BaTi3N4 in P4/nmm, no. 129; DFT-r2SCAN; shear modulus μ 68 GPa; elastic modulus (E) 175 GPa
Sr2TiGeO6 in P4/mmm, no. 123; r2SCAN+rVV10; shear modulus μ 132 GPa; elastic modulus (E) 323 GPa
Sc5Ir4Si10 in P4/mbm, no. 127; DFT-r2SCAN; shear modulus μ 65 GPa; elastic modulus (E) 170 GPa
Ti9N10 in P-4, no. 81; DFT-r2SCAN; shear modulus μ 173 GPa; elastic modulus (E) 425 GPa
VSeS in Imma, no. 74; DFT-r2SCAN; shear modulus μ 26 GPa; elastic modulus (E) 68 GPa
WNi8Sb in R-3m; DFT-r2SCAN; shear modulus μ 81 GPa; elastic modulus (E) 215 GPa
Hf3CN in R3m, no. 160; DFT-r2SCAN; shear modulus μ 108 GPa; elastic modulus (E) 273 GPa
HfRhAs in P63mc; DFT-r2SCAN; shear modulus μ 57 GPa; elastic modulus (E) 152 GPa
Ru2O2F5 in P-1, no. 2; DFT-r2SCAN; shear modulus μ 25 GPa; elastic modulus (E) 56 GPa
KYZnTe3 in Cmcm; r2SCAN+rVV10; shear modulus μ 11 GPa; elastic modulus (E) 28 GPa
Hf5In7Ga5Sn3 in F222, no. 22; DFT (LDA); shear modulus μ 62 GPa; elastic modulus (E) 155 GPa
Ta2Ni3Pd3 in P21/m, no. 11; DFT-r2SCAN; shear modulus μ 95 GPa; elastic modulus (E) 252 GPa
Ni6OF10 in P-1, no. 2; r2SCAN+U; shear modulus μ 45 GPa; elastic modulus (E) 118 GPa
Li2TeO4 in P21/c, no. 14; r2SCAN+rVV10; shear modulus μ 78 GPa; elastic modulus (E) 187 GPa
L12 YPt3 in Pm-3m; DFT-r2SCAN; shear modulus μ 76 GPa; elastic modulus (E) 200 GPa
NaMgSb in P4/nmm; r2SCAN+rVV10; shear modulus μ 18 GPa; elastic modulus (E) 46 GPa